Computed values

Calculations on HfMoZr4N6 [Pm] with rMS-RPBEl (remark: doubtful: the cell and its end members may not have kept one structure) yield an energy of mixing from HfZr2N3 and MoZr2N3 in the P21/m structure of 1.659 meV/atom.